Relaxed structures from a DFT study of Al on Hf's site next to Sr on Hf's site in HfO2 (P21/c)

They can include metastable forms and reference structures, such as a clean host or a free molecule. Learned potentials proposed many of the starting structures, and made any amorphous part.

A periodic cell (AlHf46O96Sr, charge -3), relaxed in HSE06:
144
Lattice="-4.2463 10.3485 -5.2284 4.2463 10.3485 5.2284 11.134 -5.1742 -5.2284" pbc="T T T"
Hf 7.728 7.452 -8.907
O 5.86 6.647 -8.245
O 6.682 4.076 -7.666
O 6.662 9.129 -7.728
O 8.526 1.697 -7.061
O 8.078 6.587 -7.13
O 3.353 6.909 -7.028
Hf 5.161 2.87 -6.763
Hf -0.038 7.95 -6.763
Hf 5.16 7.915 -6.777
Hf 7.326 0.229 -6.315
Hf 2.213 5.402 -6.306
Hf 2.236 10.547 -6.308
Hf 7.328 10.582 -6.295
Al 7.462 5.206 -6.149
O 9.012 -0.899 -6.018
O 3.927 4.308 -6.024
O 9.043 4.257 -5.991
O -1.195 9.439 -6.04
O 3.934 9.447 -6.008
O 9.033 9.695 -5.978
O 10.931 -3.87 -5.404
O 5.78 6.448 -5.384
O 0.654 11.668 -5.371
O 10.883 1.308 -5.346
O 5.758 1.356 -5.346
O 0.641 6.504 -5.338
O 5.742 11.691 -5.329
O 10.894 11.715 -5.332
O 11.047 6.332 -5.167
O 6.322 3.871 -5.137
O 1.125 9.002 -5.102
O 6.255 8.999 -5.115
O 8.091 0.913 -4.458
O 8.102 6.016 -4.489
O -2.129 11.211 -4.471
O 2.964 6.046 -4.423
O 2.976 11.222 -4.437
O 8.034 11.254 -4.35
Hf 4.714 4.982 -4.183
Hf 4.68 10.121 -4.151
Hf 9.788 -0.227 -4.134
Hf 9.821 4.948 -4.135
Hf -0.432 10.112 -4.145
Hf 9.786 10.16 -4.15
Hf 9.78 15.356 -4.125
Hf 6.924 7.498 -3.769
Hf 6.907 2.379 -3.714
Hf 12.032 2.361 -3.698
Hf 1.774 7.537 -3.68
Hf 12.039 7.544 -3.694
Hf 1.761 12.721 -3.69
Hf 6.893 12.745 -3.673
Hf 12.034 12.753 -3.702
O -1.76 13.825 -3.56
O 8.631 8.605 -3.453
O 8.507 -1.603 -3.379
O 3.521 3.451 -3.448
O 8.61 3.457 -3.387
O -1.623 8.641 -3.397
O 3.485 8.638 -3.399
O 3.519 13.794 -3.421
O 8.617 13.837 -3.4
O 5.333 6.435 -2.752
O 0.348 11.458 -2.778
O 5.342 1.254 -2.746
O 10.438 1.281 -2.741
O 0.209 6.4 -2.723
O 10.438 6.448 -2.689
O 5.334 11.609 -2.722
O 10.459 11.662 -2.729
O 5.304 16.777 -2.727
O 0.774 14.312 -2.6
O 5.76 -1.256 -2.484
O 0.7 3.904 -2.499
O 5.818 3.927 -2.527
O 10.923 3.933 -2.495
O 0.697 9.017 -2.463
O 5.811 9.095 -2.508
O 10.904 9.108 -2.458
O 5.805 14.287 -2.486
O 2.545 1.703 -1.838
O 7.645 1.699 -1.822
O 12.724 1.786 -1.787
O 2.531 6.872 -1.812
O 7.636 6.871 -1.847
O 12.778 6.88 -1.814
O 2.549 12.056 -1.808
O 7.644 12.104 -1.782
O 2.499 17.195 -1.834
Hf -0.884 2.812 -1.523
Hf 4.25 2.802 -1.548
Hf 9.356 2.799 -1.527
Hf -0.901 7.975 -1.503
Hf 4.257 7.967 -1.532
Hf 9.348 7.976 -1.536
Sr -1.068 12.961 -1.451
Hf 4.231 13.157 -1.522
Hf 1.355 0.215 -1.098
Hf 1.333 5.376 -1.078
Hf 6.451 5.385 -1.094
Hf 11.565 5.403 -1.083
Hf 1.376 10.544 -1.074
Hf 6.472 10.579 -1.107
Hf 1.27 15.684 -1.094
O 3.069 4.312 -0.845
O 8.165 4.294 -0.798
O 13.291 4.326 -0.799
O 3.077 9.45 -0.786
O 8.177 9.486 -0.817
O 3.041 14.646 -0.795
O 4.895 6.499 -0.123
O 9.965 6.521 -0.114
O 4.918 11.686 -0.125
O 0.176 3.839 0.088
O 5.364 3.82 0.068
O 10.479 3.851 0.116
O 0.251 8.96 0.121
O 5.388 9.008 0.111
O 10.467 9.031 0.132
O 5.358 14.201 0.12
O 0.234 19.383 0.126
O 0.311 14.264 0.238
O 7.197 6.043 0.786
O 12.238 6.037 0.788
O 2.076 6.064 0.793
O 7.198 11.208 0.803
O 2.207 11.288 0.789
O 2.095 16.451 0.783
Hf 3.758 4.882 1.11
Hf 8.913 4.962 1.085
Hf 3.826 10.132 1.092
Hf 8.907 10.13 1.092
Hf 3.773 15.318 1.083
Hf 5.992 7.513 1.532
Hf 11.133 7.566 1.543
Hf 6.037 12.731 1.518
O 7.719 8.619 1.801
O 2.608 8.659 1.82
O 2.621 13.834 1.841
O 4.393 6.436 2.506
O 4.482 11.605 2.487
O 4.931 9.082 2.734
Hf 3.338 7.993 3.715

A periodic cell (AlHf46O96Sr, charge -3), relaxed in DD-r2SCAN (22% exact exchange):
144
Lattice="-4.2408 10.328 -5.2028 4.2408 10.328 5.2028 11.0645 -5.164 -5.2028" pbc="T T T"
Hf 7.665 7.438 -8.864
O 5.805 6.624 -8.197
O 6.62 9.109 -7.697
O 6.641 4.065 -7.637
O 8.003 6.586 -7.078
O 8.453 1.715 -7.009
O 3.307 6.915 -6.976
Hf 5.119 2.859 -6.73
Hf -0.052 7.931 -6.73
Hf 5.12 7.897 -6.741
Hf 7.274 0.224 -6.285
Hf 2.186 5.388 -6.276
Hf 2.209 10.523 -6.278
Hf 7.277 10.556 -6.268
Al 7.416 5.186 -6.122
O 8.97 -0.877 -6.007
O 3.907 4.319 -6.014
O 8.999 4.264 -5.977
O -1.188 9.441 -6.03
O 3.916 9.448 -5.995
O 9 9.711 -5.976
O 10.859 -3.861 -5.374
O 10.813 1.308 -5.315
O 5.711 1.356 -5.315
O 5.724 6.443 -5.346
O 0.621 6.493 -5.307
O 0.633 11.647 -5.34
O 5.698 11.671 -5.299
O 10.825 11.697 -5.296
O 6.288 3.864 -5.12
O 10.977 6.321 -5.139
O 1.116 8.983 -5.083
O 6.223 8.981 -5.098
O 8.037 5.984 -4.453
O 8.029 0.893 -4.421
O 2.925 6.011 -4.382
O -2.141 11.17 -4.435
O 2.94 11.182 -4.399
O 7.966 11.199 -4.305
Hf 4.683 4.974 -4.162
Hf 9.735 -0.223 -4.114
Hf 9.764 4.941 -4.114
Hf -0.436 10.096 -4.124
Hf 4.651 10.104 -4.13
Hf 9.732 10.144 -4.129
Hf 9.725 15.326 -4.108
Hf 6.879 7.486 -3.751
Hf 6.864 2.378 -3.697
Hf 11.965 2.361 -3.679
Hf 1.757 7.524 -3.664
Hf 11.971 7.531 -3.677
Hf 1.742 12.698 -3.67
Hf 6.852 12.72 -3.657
Hf 11.965 12.734 -3.682
O -1.742 13.774 -3.563
O 3.512 3.422 -3.45
O 8.6 8.564 -3.461
O 8.471 -1.616 -3.379
O 8.576 3.43 -3.387
O -1.608 8.607 -3.398
O 3.477 8.6 -3.401
O 3.506 13.749 -3.42
O 8.586 13.784 -3.405
O 0.335 11.435 -2.759
O 5.305 1.248 -2.728
O 10.378 1.273 -2.722
O 0.197 6.387 -2.704
O 5.297 6.418 -2.73
O 10.377 6.43 -2.672
O 5.297 11.583 -2.705
O 10.397 11.633 -2.71
O 5.269 16.74 -2.708
O 0.77 14.286 -2.587
O 5.735 -1.252 -2.478
O 0.7 3.899 -2.492
O 5.792 3.92 -2.519
O 10.872 3.926 -2.489
O 0.696 9.002 -2.457
O 5.788 9.076 -2.504
O 10.854 9.089 -2.452
O 5.779 14.26 -2.48
O 2.518 1.719 -1.813
O 7.593 1.714 -1.796
O 12.641 1.809 -1.757
O 2.503 6.878 -1.786
O 7.584 6.877 -1.823
O 12.699 6.887 -1.787
O 2.521 12.051 -1.782
O 7.591 12.101 -1.755
O 2.474 17.18 -1.809
Hf -0.878 2.802 -1.517
Hf 4.229 2.793 -1.539
Hf 9.312 2.79 -1.519
Hf 4.237 7.947 -1.525
Hf -0.893 7.955 -1.497
Hf 9.303 7.956 -1.529
Hf 4.211 13.128 -1.515
Sr -1.072 12.936 -1.437
Hf 1.347 0.211 -1.094
Hf 1.327 5.361 -1.072
Hf 6.418 5.37 -1.089
Hf 11.508 5.389 -1.079
Hf 1.366 10.519 -1.07
Hf 6.44 10.554 -1.103
Hf 1.263 15.651 -1.087
O 3.07 4.324 -0.859
O 8.141 4.304 -0.812
O 13.243 4.339 -0.815
O 3.08 9.451 -0.801
O 8.155 9.488 -0.835
O 3.04 14.636 -0.807
O 4.866 6.486 -0.114
O 9.914 6.511 -0.109
O 4.892 11.664 -0.12
O 0.187 3.828 0.085
O 5.349 3.81 0.065
O 10.439 3.84 0.11
O 0.262 8.943 0.115
O 5.375 8.986 0.103
O 10.427 9.011 0.125
O 5.342 14.17 0.113
O 0.244 19.344 0.117
O 0.319 14.233 0.232
O 2.058 6.032 0.809
O 7.156 6.012 0.797
O 12.17 6.003 0.802
O 2.189 11.245 0.805
O 7.154 11.164 0.815
O 2.079 16.403 0.797
Hf 3.75 4.876 1.106
Hf 8.878 4.954 1.08
Hf 3.818 10.114 1.085
Hf 8.873 10.114 1.086
Hf 3.763 15.291 1.078
Hf 5.97 7.501 1.525
Hf 11.086 7.553 1.535
Hf 6.015 12.709 1.508
O 2.62 8.62 1.793
O 7.705 8.583 1.773
O 2.631 13.787 1.814
O 4.377 6.421 2.501
O 4.465 11.58 2.478
O 4.926 9.066 2.714
Hf 3.338 7.973 3.697

A periodic cell (AlHf46O96Sr, charge -3), relaxed in r2SCAN:
144
Lattice="-4.2421 10.3633 -5.2226 4.2421 10.3633 5.2226 11.0983 -5.1817 -5.2226" pbc="T T T"
Hf 7.698 7.457 -8.899
O 5.829 6.646 -8.229
O 6.666 4.086 -7.661
O 6.65 9.141 -7.724
O 8.038 6.611 -7.107
O 8.484 1.722 -7.032
O 3.328 6.939 -7.001
Hf 5.142 2.873 -6.755
Hf 5.146 7.926 -6.767
Hf -0.04 7.963 -6.754
Hf 7.299 0.231 -6.311
Hf 2.2 5.412 -6.302
Hf 2.223 10.563 -6.303
Hf 7.302 10.597 -6.293
Al 7.435 5.21 -6.144
O -1.183 9.473 -6.054
O 8.998 -0.878 -6.034
O 3.923 4.333 -6.039
O 9.028 4.281 -6.001
O 3.934 9.48 -6.022
O 9.028 9.744 -5.999
O 10.89 -3.873 -5.395
O 5.754 6.456 -5.378
O 0.64 11.688 -5.362
O 10.842 1.314 -5.337
O 5.728 1.361 -5.338
O 0.628 6.516 -5.329
O 5.716 11.711 -5.321
O 10.855 11.737 -5.32
O 11.01 6.342 -5.16
O 6.313 3.874 -5.137
O 1.129 9.013 -5.1
O 6.247 9.007 -5.116
O 8.069 6.007 -4.468
O -2.135 11.209 -4.451
O 8.055 0.895 -4.435
O 2.943 6.034 -4.399
O 2.955 11.219 -4.413
O 7.992 11.237 -4.319
Hf 4.701 4.985 -4.176
Hf 9.766 -0.228 -4.129
Hf 9.798 4.953 -4.127
Hf -0.429 10.125 -4.139
Hf 4.67 10.133 -4.146
Hf 9.762 10.174 -4.143
Hf 9.754 15.375 -4.12
Hf 6.902 7.507 -3.767
Hf 6.884 2.38 -3.712
Hf 11.997 2.363 -3.694
Hf 1.765 7.546 -3.679
Hf 12.004 7.553 -3.691
Hf 1.751 12.737 -3.688
Hf 6.87 12.759 -3.673
Hf 11.997 12.771 -3.698
O -1.742 13.823 -3.578
O 3.524 3.434 -3.465
O 8.624 8.595 -3.476
O 8.495 -1.624 -3.397
O 8.599 3.442 -3.403
O -1.61 8.639 -3.41
O 3.488 8.63 -3.416
O 3.518 13.795 -3.436
O 8.608 13.831 -3.42
O 0.337 11.474 -2.772
O 5.318 1.251 -2.74
O 10.402 1.278 -2.734
O 0.199 6.408 -2.716
O 5.31 6.441 -2.747
O 10.401 6.454 -2.684
O 5.308 11.622 -2.717
O 10.421 11.674 -2.723
O 5.281 16.797 -2.721
O 0.78 14.335 -2.595
O 5.755 -1.256 -2.485
O 0.71 3.913 -2.499
O 5.813 3.935 -2.527
O 10.905 3.941 -2.495
O 0.705 9.033 -2.464
O 5.808 9.108 -2.511
O 10.885 9.122 -2.46
O 5.8 14.309 -2.488
O 2.528 1.725 -1.818
O 7.614 1.721 -1.8
O 12.675 1.814 -1.762
O 2.515 6.901 -1.791
O 7.606 6.902 -1.827
O 12.733 6.912 -1.79
O 2.53 12.093 -1.786
O 7.611 12.141 -1.76
O 2.484 17.238 -1.813
Hf -0.876 2.818 -1.52
Hf 4.243 2.807 -1.544
Hf 9.337 2.804 -1.524
Hf -0.892 7.989 -1.499
Hf 4.252 7.979 -1.53
Hf 9.329 7.989 -1.533
Hf 4.225 13.178 -1.519
Sr -1.067 12.984 -1.444
Hf 1.351 0.217 -1.1
Hf 1.329 5.385 -1.078
Hf 6.433 5.394 -1.095
Hf 11.534 5.413 -1.084
Hf 1.372 10.559 -1.075
Hf 6.454 10.595 -1.109
Hf 1.266 15.709 -1.094
O 3.076 4.337 -0.864
O 8.159 4.319 -0.817
O 13.272 4.354 -0.82
O 3.087 9.483 -0.806
O 8.171 9.52 -0.839
O 3.047 14.687 -0.812
O 4.874 6.509 -0.119
O 9.933 6.534 -0.112
O 4.899 11.705 -0.122
O 0.189 3.842 0.087
O 5.365 3.823 0.067
O 10.465 3.852 0.112
O 0.268 8.972 0.118
O 5.39 9.016 0.106
O 10.453 9.041 0.127
O 5.358 14.218 0.116
O 0.247 19.41 0.122
O 0.324 14.281 0.234
O 7.172 6.032 0.803
O 12.196 6.022 0.808
O 2.063 6.053 0.813
O 7.171 11.203 0.82
O 2.196 11.283 0.811
O 2.084 16.459 0.804
Hf 3.759 4.888 1.11
Hf 8.899 4.966 1.086
Hf 3.826 10.143 1.092
Hf 8.892 10.143 1.092
Hf 3.772 15.339 1.084
Hf 5.98 7.522 1.529
Hf 11.106 7.574 1.539
Hf 6.024 12.747 1.512
O 2.621 8.649 1.798
O 7.718 8.611 1.778
O 2.633 13.833 1.819
O 4.379 6.442 2.508
O 4.468 11.619 2.487
O 4.936 9.097 2.728
Hf 3.341 8.006 3.714
